{"compound": "ordered InTe0.5Se0.5", "system": "two-dimensional crystal", "method": "DFT (r2SCAN)", "remark": "doubtful", "electron affinity [eV]": 3.9}
{"compound": "A-type scandium(III) oxide(0001) surface", "system": "16.7 Å thick film", "method": "RPBE", "electron affinity [eV]": 2.9}
{"compound": "SiP (silicon monophosphide)", "space_group": "No. 12", "system": "two-dimensional crystal, number of layers: 2", "method": "rVV10", "electron affinity [eV]": 4.1}
{"compound": "InGaS2", "space_group": "R3m", "system": "sheet, 1 layer", "method": "DFT (LDA)", "remark": "doubtful", "electron affinity [eV]": 4.7}
{"compound": "ordered Cd0.75Hg0.25Te(010) surface", "space_group": "No. 8", "system": "6.9 Å thick film", "method": "DFT-PBEsol", "electron affinity [eV]": 3.8}
{"compound": "KRbAu2", "space_group": "Fm-3m", "system": "(110) surface, 11.6 Å film", "method": "hybrid DFT (HSE06)", "electron affinity [eV]": 2.6}
{"compound": "diamond cubic elemental silicon(001) surface", "space_group": "No. 227", "system": "4.1 Å thick hydrogen-passivated film", "method": "DFT (r2SCAN)", "electron affinity [eV]": 3.3}
{"compound": "rutile magnesium difluoride(001) surface", "space_group": "No. 136", "system": "10.8 Å thick film", "method": "PBE0@PBE", "electron affinity [eV]": 1.2}
{"compound": "ordered MgS0.5Se0.5(11-20) surface", "space_group": "No. 160", "system": "6.2 Å thick film", "method": "DFT (r2SCAN)", "electron affinity [eV]": 2.9}
{"compound": "ordered Mg0.75Zn0.25O(11-20) surface", "space_group": "No. 166", "system": "7.5 Å thick film", "method": "DFT-PBEsol", "electron affinity [eV]": 3.3}
{"compound": "beta-gallium(II) selenide", "space_group": "No. 194", "system": "two-dimensional crystal, number of layers: 4", "observed": "GaSe (phase not stated): electron affinity = 3.35 eV", "method": "PBEsol+D3", "electron affinity [eV]": 4.0}
{"compound": "ordered In0.5Ga0.5Se", "system": "two-dimensional crystal", "method": "PBEsol+D3", "remark": "doubtful", "electron affinity [eV]": 4.3}
{"compound": "CsNa2BO3(100) surface", "space_group": "No. 59", "system": "8.8 Å thick film", "method": "DFT-PBE", "electron affinity [eV]": 2.3}
{"compound": "wurtzite cadmium(II) telluride(11-20) surface", "system": "11.7 Å thick film", "observed": "CdTe (zinc blende, F-43m): electron affinity = 4.3 eV", "method": "DFT-PBE", "electron affinity [eV]": 3.9}
{"compound": "Cd2ZnSe3", "space_group": "I-4m2", "system": "(100) surface, 6.4 Å film", "method": "DFT-PBE", "electron affinity [eV]": 4.1}
{"compound": "Ga3P2As(010) surface", "space_group": "No. 44", "system": "17.5 Å thick film", "method": "DFT-PBEsol", "electron affinity [eV]": 4.3}
{"compound": "ordered Ga0.75Al0.25P0.75As0.25(11-20) surface", "space_group": "No. 160", "system": "7.8 Å thick film", "method": "DFT-PBE", "electron affinity [eV]": 4.1}
{"compound": "Al2NP(11-20) surface", "space_group": "No. 156", "system": "6.9 Å thick film", "method": "hybrid DFT (HSE06)", "electron affinity [eV]": 3.3}
{"compound": "CdCl2 (cadmium(II) chloride)", "space_group": "No. 166", "system": "two-dimensional crystal, number of layers: 3", "method": "DFT (r2SCAN)", "electron affinity [eV]": 4.0}
{"compound": "AlAs (aluminium arsenide)", "system": "(10-10) slab, ca. 14 Å thick, outermost arsenic exchanged for nitrogen", "method": "PBE+D3(BJ)", "electron affinity [eV]": 3.7}
{"compound": "BN (boron nitride)", "space_group": "No. 42", "system": "two-dimensional crystal, number of layers: 4", "observed": "BN (cubic, F-43m): electron affinity = -0.3 eV", "method": "DFT (r2SCAN)", "electron affinity [eV]": 1.7}
{"compound": "In5P3Bi2", "space_group": "I-4m2", "system": "(100) surface, 4.4 Å film", "method": "DFT-PBEsol", "electron affinity [eV]": 3.7}
{"compound": "ZrO2", "system": "(100) film, about 8 Å thick", "method": "DFT-PBE", "electron affinity [eV]": 3.8}
{"compound": "GaTeCl", "space_group": "Pnnm", "system": "sheet, 1 layer", "method": "HSE06+D3(BJ)-ATM", "electron affinity [eV]": 3.9}
{"compound": "ordered BiSbS1.5Te1.5", "space_group": "No. 8", "system": "two-dimensional crystal, thickness 1 layer", "method": "r2SCAN+rVV10", "remark": "doubtful", "electron affinity [eV]": 4.6}
{"compound": "HfSn2S6", "space_group": "C2/m", "system": "sheet, 1 layer", "method": "DFT (LDA)", "electron affinity [eV]": 5.9}
{"compound": "CaCdF4(11-20) surface", "space_group": "No. 166", "system": "7.6 Å thick film", "method": "DFT-PBE", "electron affinity [eV]": 2.9}
{"compound": "B2 KCl", "space_group": "Pm-3m", "system": "(110) surface, 16.3 Å film", "observed": "KCl (Fm-3m): electron affinity = 0.38 eV (single crystal, additively coloured crystal with K colloids, 300-450 C, assuming metal work function 2.2 eV, electronic conductivity temperature dependence)", "method": "HSE06@PBE", "electron affinity [eV]": 1.1}
{"compound": "TlSe (thallium monoselenide)", "space_group": "No. 140", "system": "(101) surface plane, 10.3 Å thick film", "method": "LAK", "electron affinity [eV]": 4.3}
{"compound": "Hf3S4Se2", "system": "neutral Se-on-S antisite defect (site 2 of 4) in a sheet, 27 atoms per supercell", "method": "hybrid DFT (HSE06)", "remark": "doubtful", "electron affinity [eV]": 4.7}
{"compound": "Sc5InN6", "space_group": "C2/m", "system": "(010) surface, 14.5 Å film", "method": "optB88-vdW", "electron affinity [eV]": 3.4}
{"compound": "ordered PbS0.6Se0.2Te0.2(11-20) surface", "space_group": "No. 160", "system": "8.6 Å thick film", "method": "DFT-PBEsol", "electron affinity [eV]": 3.6}